Calculated properties

Au₇Cu₃ in C2
functional: PBE+D3(BJ)
remark: doubtful: the k-mesh, or the interpolation on it, may be too coarse
DOS within ~0.2 eV of EF: 0.319 states/eV per atom

Ti₃IrSi₄ in Pm, -2.25% strain along [100], no Poisson relaxation
functional: r²SCAN+D3(BJ)-ATM
DOS within ~0.2 eV of EF: 0.526 states/eV per atom
strain-induced change in total energy: 7.395 meV atom⁻¹
uniaxial stress (+ tensile, − compressive): -7.571 GPa